Simulation summary

## bare non-crystalline InGaZnO4, C atom (in C2H6Al; bonded to 3 H and Al) of reacted AlMe3 (split into C2H6Al (on O and Zn) and CH3 (on In)), surface concentration Γ = 0.86 nm⁻²
PBEsol ΔSCF on r2SCAN+rVV10 geometries results
remark: not checked against measurements; one small patch, and a learned potential made the glass; other products may be lower
ΔEB(C 1s) relative to gaseous Me3Al (reference C bound to 3 H and Al): -0.44 eV

## bare monoclinic HfO2(001), C atom (in C2H6Al; bonded to 3 H and Al) of reacted AlMe3 (split into C2H6Al (on Hf and O) and CH3 (on Hf)), coverage 0.95 per nm²
r2SCAN ΔSCF on r2SCAN+rVV10 geometries results
remark: not checked against measurements; the surface is metastable, as it has a lower form; other products may be lower
ΔEB(C 1s) relative to gaseous Me3Al (reference C bound to 3 H and Al): -0.53 eV
initial-state shift ΔE_init(C 1s) relative to C bonded to 3 H and Al in a free AlMe3 molecule: 0.48 eV
final-state (screening) part of the C 1s shift (relative to C bonded to 3 H and Al in gaseous AlMe3): -1.01 eV